transition-state theory on rev-vdW-DF2//r²SCAN+rVV10 (no better than guessing on published processes) predicts that the initial uptake of tetrakis(dimethylamido)zirconium after the inhibitor (dimethylamino)trimethylsilane (100 Pa; a layer with a one-molecule gap in each cell wherever it stays) on bare Cu(111) against ZrO2(-111) (monoclinic, hydroxylated, 4.5 bridging OH per nm²) (precursor at 10 Pa) (remark: this method missed its lab check on sticking probabilities; first steps on ideal surfaces, not a film's selectivity; this approach missed its lab check on selectivity) has a log10 of the uptake rate on Cu(111) over that on ZrO2 (150 °C) of 8.5.